DFT results

Al3B2As5 in #119 by HSE06 => theoretical bandgap energy 1.27 eV
Al3Ni4W in #139, -1% [001] uniaxial strain by r2SCAN => mean atomic volume 12.3 Å3/atom